DFT results

HSE06 predicts that potassium aluminum sulfate (KAl(SO4)2) [C2/m] has a net spin moment of 0.00 μB/atom.